r²SCAN+rVV10 gives a wurtzite-phase Al0.67Sc0.33N (0001) layer between two grounded Ti-terminated TiN (111) contacts (8 cation planes thick, ordered alloy with zigzag chains of the rarer cation, rock-salt TiN strained to fit the film, abrupt single-domain model, polarized from bottom to top, with one added H atom in the bottom electrode, one per 55 Å², neutral cell) (remark: not checked against measurements; the electrode is strained by up to 5.6%) a shortest relaxed distance from the inserted H to a Ti of 1.65 angstrom and a shortest relaxed distance from the inserted H to a N of 1.92 angstrom.